Computed values

V2Rh5Ir (space group Amm2) was studied in r²SCAN, where its CIELAB lightness equals 88, its a* coordinate in CIELAB color space equals -1, its b* coordinate in CIELAB colour space equals 0.00 and its C* (CIELAB color) equals 1.

Within r²SCAN, rhombohedral Li2 Si1 (space group R-3m) is found to have a CIELAB lightness of 71, an a* coordinate in CIELAB color space of 5, a b* coordinate in CIELAB colour space of 34 and a C* (CIELAB color) of 34.

tetragonal Al7 Ca2 Cu1 (space group P-4m2) was studied in r²SCAN, where its CIELAB lightness equals 82, its a* coordinate in CIELAB color space equals 1, its b* coordinate in CIELAB colour space equals -4 and its C* (CIELAB color) equals 4.

monoclinic Ca1 La1 S4 Y2 (space group P2/m) was studied in r²SCAN, where its CIELAB lightness equals 70, its a* coordinate in CIELAB color space equals 6, its b* coordinate in CIELAB colour space equals 45 and its C* (CIELAB color) equals 46.

tetragonal Al5 La2 Zn3 (space group P-4m2) was studied in r²SCAN, where its CIELAB lightness equals 83, its a* coordinate in CIELAB color space equals -1, its b* coordinate in CIELAB colour space equals 4 and its C* (CIELAB color) equals 4.

Within r²SCAN, tetragonal Au4 Be3 (space group I4/mmm) is found to have a CIELAB lightness of 88, an a* coordinate in CIELAB color space of -2, a b* coordinate in CIELAB colour space of 11 and a C* (CIELAB color) of 11.

tetragonal Cu1 Pt2 W1 (space group P4/mmm) was studied in r²SCAN, where its CIELAB lightness equals 80, its a* coordinate in CIELAB color space equals 2, its b* coordinate in CIELAB colour space equals -4 and its C* (CIELAB color) equals 4.

rhombohedral Ni1 Rh2 Y1 (space group R-3m) was studied in r²SCAN, where its CIELAB lightness equals 84, its a* coordinate in CIELAB color space equals 4, its b* coordinate in CIELAB colour space equals 4 and its C* (CIELAB color) equals 5.

Within r²SCAN, rhombohedral Ag1 Ba2 Pd3 (space group R-3m) is found to have a CIELAB lightness of 73, an a* coordinate in CIELAB color space of 3, a b* coordinate in CIELAB colour space of -4 and a C* (CIELAB color) of 5.

Within r²SCAN, orthorhombic In1 Mg2 Sc1 (space group Amm2) is found to have a CIELAB lightness of 81, an a* coordinate in CIELAB color space of 2, a b* coordinate in CIELAB colour space of 4 and a C* (CIELAB color) of 5.

Zr3Cu2 (space group P4/mmm) was studied in r²SCAN, where its CIELAB lightness equals 78, its a* coordinate in CIELAB color space equals 1, its b* coordinate in CIELAB colour space equals 6 and its C* (CIELAB color) equals 6.

Within r²SCAN, hexagonal Bi1 Si3 Zr5 (space group P6_3/mcm) is found to have a CIELAB lightness of 76, an a* coordinate in CIELAB color space of 5, a b* coordinate in CIELAB colour space of 2 and a C* (CIELAB color) of 6.

Within r²SCAN+rVV10, tetragonal La5 Se4 Zn1 (space group I4/mmm) is found to have a CIELAB lightness of 66, an a* coordinate in CIELAB color space of 7, a b* coordinate in CIELAB colour space of 18 and a C* (CIELAB color) of 20.

Within r²SCAN, Mn2Te3 (space group P63/mcm) is found to have a CIELAB lightness of 70, an a* coordinate in CIELAB color space of 3, a b* coordinate in CIELAB colour space of 3 and a C* (CIELAB color) of 4.

Within r²SCAN, tetragonal Bi1 Pd2 (space group I4/mmm) is found to have a CIELAB lightness of 77, an a* coordinate in CIELAB color space of 3, a b* coordinate in CIELAB colour space of -1 and a C* (CIELAB color) of 3.

Within r²SCAN, Sc4NiRh2Ag (space group R-3m) is found to have a CIELAB lightness of 68, an a* coordinate in CIELAB color space of 13, a b* coordinate in CIELAB colour space of 9 and a C* (CIELAB color) of 16.

rhombohedral As1 Ge1 (space group R3m) was studied in r²SCAN+rVV10, where its CIELAB lightness equals 70, its a* coordinate in CIELAB color space equals 0.00, its b* coordinate in CIELAB colour space equals -7 and its C* (CIELAB color) equals 7.

rhombohedral Al1 Pt2 Sn4 (space group R-3m) was studied in r²SCAN, where its CIELAB lightness equals 84, its a* coordinate in CIELAB color space equals -1, its b* coordinate in CIELAB colour space equals -1 and its C* (CIELAB color) equals 2.

Within r²SCAN, tetragonal Al4 Ca1 Rh1 Si2 (space group P4/mmm) is found to have a CIELAB lightness of 77, an a* coordinate in CIELAB color space of -1, a b* coordinate in CIELAB colour space of 1 and a C* (CIELAB color) of 1.

Within r²SCAN, tetragonal Mg3 Pd4 Zn1 (space group I4/mmm) is found to have a CIELAB lightness of 82, an a* coordinate in CIELAB color space of 2, a b* coordinate in CIELAB colour space of 9 and a C* (CIELAB color) of 10.

Within r²SCAN, orthorhombic Cd1 Cu2 Nd2 (space group Cmmm) is found to have a CIELAB lightness of 78, an a* coordinate in CIELAB color space of 2, a b* coordinate in CIELAB colour space of 10 and a C* (CIELAB color) of 11.

orthorhombic Sb1 Te2 Y3 (space group Immm) was studied in r²SCAN+rVV10, where its CIELAB lightness equals 54, its a* coordinate in CIELAB color space equals -3, its b* coordinate in CIELAB colour space equals -8 and its C* (CIELAB color) equals 9.

Within r²SCAN, orthorhombic Au1 In4 Sr1 (space group Pmma) is found to have a CIELAB lightness of 87, an a* coordinate in CIELAB color space of -1, a b* coordinate in CIELAB colour space of -2 and a C* (CIELAB color) of 2.

trigonal La3 N2 Se1 (space group P-3m1) was studied in r²SCAN, where its CIELAB lightness equals 49, its a* coordinate in CIELAB color space equals -7, its b* coordinate in CIELAB colour space equals -13 and its C* (CIELAB color) equals 15.

Within r²SCAN, tetragonal Mg1 Pd4 Zn2 Zr1 (space group P4/mmm) is found to have a CIELAB lightness of 71, an a* coordinate in CIELAB color space of 4, a b* coordinate in CIELAB colour space of -3 and a C* (CIELAB color) of 5.

Within r²SCAN, orthorhombic Al4 Er1 Ni1 (space group Cmcm) is found to have a CIELAB lightness of 81, an a* coordinate in CIELAB color space of -1, a b* coordinate in CIELAB colour space of -1 and a C* (CIELAB color) of 1.

Within r²SCAN, Ba2Pd4PtSn3 (space group P-4m2) is found to have a CIELAB lightness of 78, an a* coordinate in CIELAB color space of -3, a b* coordinate in CIELAB colour space of 10 and a C* (CIELAB color) of 11.

Within r²SCAN, monoclinic Br1 P5 Y6 (space group C2/m) is found to have a CIELAB lightness of 60, an a* coordinate in CIELAB color space of -3, a b* coordinate in CIELAB colour space of -4 and a C* (CIELAB color) of 5.

Within r²SCAN, Sc3Ag4Ge2 (space group P-62m) is found to have a CIELAB lightness of 78, an a* coordinate in CIELAB color space of -5, a b* coordinate in CIELAB colour space of 1 and a C* (CIELAB color) of 5.

cubic Ag9 In4 (space group P-43m) was studied in r²SCAN, where its CIELAB lightness equals 91, its a* coordinate in CIELAB color space equals 0.00, its b* coordinate in CIELAB colour space equals 3 and its C* (CIELAB color) equals 3.

Within r²SCAN, cubic Pt1 Rh5 Te8 (space group F-43m) is found to have a CIELAB lightness of 76, an a* coordinate in CIELAB color space of 0.00, a b* coordinate in CIELAB colour space of 4 and a C* (CIELAB color) of 4.

orthorhombic Ni1 Rh2 S4 (space group Imma) was studied in r²SCAN, where its CIELAB lightness equals 74, its a* coordinate in CIELAB color space equals 0.00, its b* coordinate in CIELAB colour space equals 2 and its C* (CIELAB color) equals 2.